r²SCAN on HSE06 geometries predicts that a pair made of a Mg atom occupying a Zn lattice site and a Zn vacancy in zinc(II) oxide (charge +1, spin 3/2, about Cs symmetry, nucleus: Zn with 4 O at 1.94 to 2.00 Å, 2.0 Å from the atom with the most spin, mean of 2 alike, the lower in isotropic coupling's size of 2 such) has a ⁶⁷Zn quadrupolar coupling constant CQ of 12.9 MHz and a site spin magnetisation (Voronoi-cell integration) of 0.013 electrons. r²SCAN on HSE06 geometries predicts that Zn on the In site in IGZO (No. 10) (Ga and Zn ordered in rows, charge +1, spin 1, on the In site with 6 O at a mean 2.19 Å, about Cs symmetry, nucleus: Zn with 6 O at 2.05 to 2.24 Å, part of the defect, 2.09 Å from the atom with the most spin) has a ⁶⁷Zn quadrupolar coupling constant CQ of 11.2 MHz and a site spin magnetisation (Voronoi-cell integration) of 0.068 electrons.